Calculations on CdZnW2O8 (No. 3) (+2% uniaxial strain along [010]) with PBEsol yield a calculated smallest direct gap of 2.936 eV. With PBE, we obtain for MgZnS2 (P3m1) a formation energy of -1.10 eV/atom. With LDA, we obtain for TiSi5N8 (No. 82) (remark: doubtful) a mean electron effective mass of 3.22 m_e. With revPBE, we obtain for TiAl3-type VPd3 (-2.4% biaxial strain in the (001) plane) a calculated band gap of 0.00 eV.